Calculated properties

formula & space group & case & theory & remark & result \\
\hline
amorphous phase of WO$_{3}$ & - & one N2 molecule, at one cell's bottleneck, centred 3.27 Å from the nearest atom of the undisturbed glass, closest contact N to O 3.15 Å, at the transition state & r2SCAN+rVV10 & a learned potential made the glass; its cells are open ones, with large voids; the gas only turns or shifts at the saddle; a lower path may be missing; the top is approximate, as no saddle converged & harmonic wavenumber of the guest with the glass held still (highest mode) 2500 cm-1; harmonic wavenumber of the guest with the glass held still (2nd highest mode) 80 cm-1; harmonic wavenumber of the guest with the glass held still (3rd highest mode) 70 cm-1; harmonic wavenumber of the guest with the glass held still (4th highest mode) 40 cm-1 \\
amorphous ternary oxide containing indium and gallium in a mole ratio of 2 to 1 & - & Ga atom (neighbours O at 1.87, 1.91, 1.96 and 2.24 Å; H at 1.64 Å; nearest metal Ga at 2.81 Å; 1.64 Å from the defect) at an O vacancy holding one H (charge +1; as H on metal; the missing O was bonded to 2 In and 2 Ga; nearest metals Ga at 1.8 Å, In at 2.2 Å, Ga at 2.3 Å, In at 2.4 Å and Ga at 3.4 Å) & DFT (r2SCAN) & not checked against measurements; a learned potential made the glass; the structure isn't a minimum in HSE06; without the cell's charged background, about 0.2 eV higher per unit of positive charge; with the core hole its sign may differ & initial-state Ga 1s binding-energy shift (relative to its element's mean in the defect-free film) 0.32 eV; initial-state Ga 1s binding-energy shift (relative to the same atom without the defect) 0.34 eV \\
In$_{2}$O$_{3}$ (amorphous) & - & O atom (neighbours In at 2.05 Å (which has 4 O), In at 2.14 Å (4 O), In at 2.24 Å (6 O), In at 2.51 Å (6 O); 1.92 Å from the defect) at an O vacancy with one H 3.8 Å away (charge -1; as H on metal; the missing O was bonded to 3 In; the metals nearest to the vacant site are In at 1.8 Å, In at 1.9 Å, In at 2.2 Å, In at 3.5 Å and In at 3.5 Å) & DFT (r2SCAN) & such values missed their lab check; a learned potential made the glass; it may ionize in a larger cell; metals trap two of the electrons, and in HSE06 such forms are almost never as stable as charge +1 & quadrupole coupling C_Q of ¹⁷O 3.90 MHz; field-gradient asymmetry η 0.33 \\
V_N defect in the interface region of Si$_{4}$O$_{5}$N$_{2}$ on Si(001) & - & 3.0 Å into the amorphous Si4O5N2 from interface 2, at a site bonded to 3 Si & hybrid DFT (HSE06) & one site in one model; the defect moves or rebonds away from this site; its rebonding leaves an atom further out short of a bond & shortest distance across the vacancy, Si-Si (charge state 0) 2.96 Å; largest Hirshfeld spin of one atom, on Si (charge state 0) 0.51 μB \\
single Ta adatom at a type-A step edge (square microfacet) of Os(0001) & - & - & transition-state theory on RPBE with r2SCAN+rVV10's prefactor & the same calculation in r2SCAN+rVV10 missed its lab check on barriers & rate per path of hopping on the terrace (25 °C) 480 s⁻¹; rate per path of hopping on the terrace (100 °C) 42000 s⁻¹; rate per path of hopping on the terrace (250 °C) 7e+06 s⁻¹; rate per path of hopping on the terrace (400 °C) 1.2e+08 s⁻¹ \\
the reaction CH2CHCHC* → CHCHCHC* + H* on Co(0001) & - & - & harmonic transition-state theory on rev-vdW-DF2 & this method missed its lab check on barriers & log10 of the forward rate constant in s⁻¹ (200 °C) 9.6; log10 of the forward rate constant in s⁻¹ (300 °C) 10.1; log10 of the forward rate constant in s⁻¹ (400 °C) 10.5; log10 of the backward rate constant in s⁻¹ (300 °C, per site at unit coverages) 7.6 \\
amorphous ternary oxide containing gallium and zinc in a mole ratio of 2 to 1 & - & O atom (bonded to 2 Ga and 1 Zn; 3.81 Å from the defect) at interstitial H (charge -1; as a hydroxyl; nearest metals Ga at 2.4 Å, Zn at 2.5 Å, Ga at 2.7 Å, Zn at 2.8 Å and Ga at 2.9 Å) & LAK on r2SCAN geometries & such values missed their lab check; a learned potential made the glass; metals trap two of the electrons; includes a lasting rearrangement of the glass & quadrupole coupling C_Q of ¹⁷O 4.44 MHz \\
Pca2₁ HfO$_{2}$ with Sc on 3.12% and P on 3.12% of the cation sites & - & stress-free, one quasi-random Hf30ScPO64 cell, uniform polarization reversal with the polar and spacer layers swapping roles & DFT (LDA) & not checked against measurements; another path to the same state is lower & switching barrier 106.2 meV per formula unit \\
β-Si3N4(0001) with 6.0 NH2 and 6.0 NH per nm² & - & band of the wag of NH2 bonded to two Si (one mode per cell) at the reacting site after the step N-MoCl4* + NH3 → N-MoCl3(NH2)* + HCl (earlier: MoCl5 binds at N-H and loses Cl as HCl; one surface proton had also moved), 1.5 nm² cell & r2SCAN+rVV10 & not checked against measurements; the product may have lower forms & infrared intensity (per cell, field normal to the surface) 10 km/mol \\
SiHI$_{2}$ on the Si-terminated (110) surface of Mo$_{5}$Si$_{3}$ & - & - & rev-vdW-DF2 & this method missed its lab check & formation energy (against HI(g), SiH4(g) and H2(g)) -3.26 eV \\
the reaction NH3* → NH2* + H* on Rh(211) precovered with 1.7 hfac per nm² & - & 1.78 nm² cell, hfac: hexafluoroacetylacetonate & r2SCAN+rVV10//rev-vdW-DF2 & the same calculation in rev-vdW-DF2 missed its lab check on clean surfaces' barriers; the layer has a lower arrangement that the search missed; the search may have missed a lower arrangement of the layer; the slab's lower magnetic state isn't used; the clean surface's cell may differ in width & energy of the transition state less that on the clean surface, both relative to the gas -0.11 eV \\
trigonal Al$_{3}$Ni$_{2}$ & P$\bar{3}$m1 & D513 structure, in shear on (11-20) along [0001], other stresses relaxed & DFT (r2SCAN) & the indices depend on the axes' setting, which may be turned 180° about c from the usual one & shear modulus (at small strain) 103 GPa \\
TS2 of Si–Ge bond oxidation by H$_{2}$O$_{2}$(aq), Si(GeH$_{3}$)(OH)$_{2}$–GeH$_{3}$ model cluster of SiGe & - & 2 further explicit waters, etchant at 1 mol/L, multistep oxidation; at this point: Ge-O forms, Si-Ge breaks, O-O breaks and H transfer & ωB97M-V/SMD//B3LYP-D4 & - & Si-Ge Wiberg bond order (bond to the leaving group) 0.67; intrinsic atomic orbital charge on the central Si 1.26 e; intrinsic atomic orbital charge on the leaving Ge 0.12 e \\
Ir(C$_{2}$H$_{4}$)$_{2}$(C5H7O2) on Si-precovered Ir(211) (2.2 Si per nm²) & - & 1.82 nm² cell, acac: acetylacetonate & rev-vdW-DF2 & an adsorbed state may be short-lived & Ir-O bond length within the adsorbate 2.26 Å; longest C-O bond length within the adsorbate 1.35 Å \\
isolated Ta(ads) at step B (triangular microfacet) of Zn(0001) & - & - & transition-state theory on RPBE & the same calculation in r2SCAN+rVV10 missed its lab check on barriers; the prefactor is assumed, and may be tenfold off & rate per path of hopping on the terrace (25 °C) 2.6e-08 s⁻¹; rate per path of hopping on the terrace (100 °C) 0.00040 s⁻¹; rate per path of hopping on the terrace (250 °C) 26 s⁻¹; rate per path of hopping on the terrace (400 °C) 13000 s⁻¹ \\
rhombohedral AlLaO$_{3}$ & R$\bar{3}$c & Pt$_{\mathrm{La}}$ defect, in the growth that favours it most, with chemical potentials relative to the elements of 0 eV for Pt and -8.13 eV for La & r2SCAN with HSE06 band edges & not checked against measurements & formation energy with Fermi level at valence band top (charge -3) 13.07 eV; formation energy with Fermi level in mid gap 3.03 eV \\
interstitial H in amorphous In-Ga-Zn oxide (In:Ga:Zn = 1:2:1) & - & 171-atom sample no. 5 & HISS + transition-state theory with r2SCAN prefactors & a learned potential made the glass; the activation energy is too high, to judge by measurements; the highest saddle's energy is only estimated & log10 of the diffusivity's Arrhenius prefactor in cm²/s (charge +1, 100 to 400 °C) -1.4 \\
gaseous HfCl(NMe2)2 & - & name: chlorobis(dimethylamido)hafnium & G0W0@ωB97X-D3(BJ)//ωB97X-D3(BJ) & not checked against measurements & binding energy of occupied level 13 (counted from the highest, with levels of like energy grouped) 15.6 eV; binding energy of occupied level 14 (counted from the highest, with levels of like energy grouped) 15.7 eV; binding energy of occupied level 15 (counted from the highest, with levels of like energy grouped) 16.2 eV; binding energy of occupied level 16 (counted from the highest, with levels of like energy grouped) 20.1 eV; binding energy of occupied level 17 (counted from the highest, with levels of like energy grouped) 23.1 eV; binding energy of occupied level 18 (counted from the highest, with levels of like energy grouped) 23.7 eV \\
HfC & Fm-3m & Nb migration by the interstitial mechanism & DFT (r2SCAN) & - & Bader charge of Nb (at the transition state) 1.16 e; magnetic moment of Nb (at the transition state) 0 μB; relaxation volume (at the transition state) 29.0 Å³; shortest Nb-C distance (at the transition state) 1.99 Å; shortest Nb-Hf distance (at the transition state) 2.26 Å \\
amorphous ternary oxide containing indium and zinc in a mole ratio of 5 to 1 & - & O atom (bonded to 2 In and 1 Zn; 2.63 Å from the defect) at an O vacancy holding one H (charge +1; as H on metal; the missing O was bonded to 3 In; nearest metals In at 2.0 Å, In at 2.0 Å, In at 2.2 Å, Zn at 3.3 Å and In at 3.6 Å) & LAK on r2SCAN geometries & such values missed their lab check; a learned potential made the glass & quadrupole coupling C_Q of ¹⁷O 4.17 MHz \\
amorphous Si$_{2}$N$_{2}$O surface bearing 1.7 NH$_{2}$ groups, 3.4 OH groups and 3.4 NH groups per square nanometer & - & etch step (*N)(*O)2Si(NH2) + HCl(g) → (*N)(*O)SiCl(NH2) + *OH (HCl breaking the Si-O back bond), at the Si that starts bonded to O at 1.63, O at 1.64, N at 1.71 and N at 1.72 Å, whose 1.63 Å bond breaks, 1.18 nm² cell & r2SCAN+rVV10 & one patch of a glass that a learned potential made; one site of one small amorphous model; the saddle covers only a later part of the step; the surface is metastable, as it has a lower form & zero-point correction to the transition-state energy (relative to the separated reactants) 0.15 eV \\
V_O–S pair near the amorphous Al$_{2}$O$_{3}$/β-Ga$_{2}$O$_{3}$($\bar{2}$01) heterointerface & - & 1.1 Å into the amorphous Al2O3 from interface 1 & TASK & one site in one model; one charge is only metastable; the glass itself may hold the carrier; the passivant doesn't stay bonded at the defect; includes a wider rearrangement of the stack; its depth differs with its charge; the same calculation in HSE06 missed its lab check & transition level above valence band of β-Ga2O3 (+6/+4) 0.68 eV \\
cubic Y2O3 & Ia-3 & Ca on Y's site next to N on O's site, in its lowest form at each charge & hybrid DFT (HSE06) & the supercell may bias an open shell's anisotropy; not checked against measurements & slope of the formation energy with tensile biaxial strain in the (001) plane (charge -1, Fermi level at the valence band top, minimum over orientations) -72 meV/%; slope of the formation energy with tensile biaxial strain in the (001) plane (charge -1, Fermi level at the valence band top, maximum over orientations) -46 meV/%; slope of the formation energy with tensile strain under uniaxial stress along [110] (charge -1, Fermi level at the valence band top, minimum over orientations) -44 meV/%; slope of the formation energy with tensile strain under uniaxial stress along [110] (charge -1, Fermi level at the valence band top, maximum over orientations) -14 meV/% \\
gas-phase ion-pair formation e⁻ + S(NHMe)(NEtMe) → S(NHMe)⁻ + NEtMe⁺ (rearranged) + e⁻ & - & - & PBE0-D3(BJ)//ωB97X-D3(BJ) & not checked against measurements & thermochemical threshold energy at 0 K 6.32 eV \\